Simulation summary

Task: estimate the r²SCAN result for TaPd2 [No. 71].
Answer: compression modulus 224 GPa